Computed values

Task: estimate the transition-state theory on PBEsol with r²SCAN+rVV10's prefactor result for a single C adatom on W(100) (remark: the same calculation in r2SCAN+rVV10 missed its lab check on barriers).
Answer: adatom hop rate per path along the second-easiest diffusion direction at 25 °C 1.4e-23 s⁻¹, adatom hop rate per path along the second-easiest diffusion direction at 100 °C 2.2e-16 s⁻¹, adatom hop rate per path along the second-easiest diffusion direction at 250 °C 3.5e-08 s⁻¹ and adatom hop rate per path along the second-easiest diffusion direction at 400 °C 0.0012 s⁻¹

Q: What does transition-state theory on PBEsol with r²SCAN+rVV10's prefactor give for a single Co adatom on bare GaN(10-10) (remark: the same calculation in r2SCAN+rVV10 missed its lab check on barriers; assumes that the spin changes freely along the path; functionals disagree on its spin)?
A: The adatom hop rate per path along the second-easiest diffusion direction at 25 °C is 3.1e-15 s⁻¹, the adatom hop rate per path along the second-easiest diffusion direction at 100 °C is 9.1e-10 s⁻¹, the adatom hop rate per path along the second-easiest diffusion direction at 250 °C is 0.0016 s⁻¹ and the adatom hop rate per path along the second-easiest diffusion direction at 400 °C is 4.4 s⁻¹.